When a neutral La vacancy (next to 1 Ir) in La5IrGa2 (Pbam) (32-atom cell) is calculated with GGA-PBEsol, the density of states within about 0.4 eV of the Fermi energy is 1.037 states/eV per atom. When a tetragonal Ti$_{8}$Nb(110) slab (I4/mmm) (6.1 Å thick film) is calculated with r²SCAN, the workfunction is 4.04 eV.